First-principles data

1. Al(N(CH3)2)(iPr-amd) adsorbed on Al/Cu-terminated θ-CuAl2(101), iPr-amd: N,N'-diisopropylacetamidinate: RPBE//rev-vdW-DF2 (remark: the same calculation in rev-vdW-DF2 missed its lab check) formation energy relative to Al(s), CH₄(g), NH₃(g) and H₂(g) 9.25 eV